{"compound": "CsAg2PS4", "space_group": "I-42m", "method": "r2SCAN+rVV10", "volume [Å³ per atom]": 23.9}
{"compound": "LiSn intermetallic", "space_group": "P4/mmm", "method": "r²SCAN", "resistivity at 300 K of a square wire 8 nm wide in r2SCAN [μΩ cm]": 11.6}
{"compound": "ScReC2", "space_group": "P63/mmc", "method": "r²SCAN", "density [g/cm³]": 9.90, "energy above competing phases [meV/atom]": 1, "cohesive energy [eV/atom]": 7.15, "states at Fermi level [per eV per atom]": 0.05}
{"compound": "HgTl3Bi intermetallic", "space_group": "Cmmm", "method": "r2SCAN+rVV10", "volume [Å³ per atom]": 29.1}
{"compound": "manganese rhodium tin antimonide Mn2Rh4SnSb", "space_group": "R-3m", "method": "r²SCAN", "magnetic moment [μB per atom]": 1.35}
{"compound": "lithium scandium oxide (LiScO2)", "space_group": "I41/amd", "method": "r2SCAN+rVV10", "density [g/cm³]": 3.47, "energy above competing phases [meV/atom]": -72, "cohesive energy [eV/atom]": 6.18}
{"compound": "Co3SiP5", "space_group": "Pmn21", "system": "nonmagnetic calculation", "method": "r²SCAN", "density [g/cm³]": 5.14, "cohesive energy [eV/atom]": 4.40, "states at Fermi level [per eV per atom]": 0.237}
{"compound": "TaGaAl2 intermetallic", "space_group": "I4/mmm", "method": "phonons alone in r2SCAN, at 300 K", "mean free path of electrons at 300 K in r2SCAN [nm]": 34.1}
{"compound": "cesium hafnium fluoride CsHfF5", "space_group": "Cm", "method": "r²SCAN", "density [g/cm³]": 5.77, "energy above competing phases [meV/atom]": 53}
{"compound": "calcium aluminum telluride CaAl2Te4", "space_group": "I-4", "method": "r2SCAN+rVV10", "static dielectric constant": 11.1}
{"compound": "barium titanium tin oxide Ba2TiSnO6", "space_group": "Fm-3m", "method": "r2SCAN+rVV10", "hole mass in the heaviest direction [mₑ]": 1.90, "holes' distance to the next band at their edge [eV]": 0.00, "electrons' least distance to the next band, among the states near their edge [eV]": 0.00, "holes' least distance to the next band, among the states near their edge [eV]": 0.00, "mean mass of the heavier carrier [mₑ]": 3.58, "ratio of the heavier carrier's mean mass to the lighter one's": 1.89}
{"compound": "ZnAlSbTe", "space_group": "Cc", "system": "wavelength: 2090", "method": "at 2090 nm, r2SCAN carried to HSE06's gap by Miller's rule", "largest phase-matched effective d at 2090 nm [pm/V]": 42.05, "phase-matched d²/n³ at 2090 nm [pm²/V²]": 64.21, "powder's d at 2090 nm [pm/V]": 56.28, "largest d for like polarisations at 2090 nm [pm/V]": 79.56}
{"compound": "bromine azide (N3Br)", "space_group": "Pm", "method": "r²SCAN", "volume [Å³ per atom]": 26.8}
{"compound": "Ni2Zn3", "space_group": "P21/m", "method": "r²SCAN", "calculated band gap [eV]": 0.00}
{"compound": "lead palladium oxide (PbPdO2)", "space_group": "Imma", "method": "r²SCAN", "formation energy [eV per atom]": -0.93}
{"compound": "thallium(I) hexafluoroantimonate (TlSbF6)", "space_group": "R-3m", "method": "r2SCAN+rVV10", "formation energy [eV per atom]": -2.49}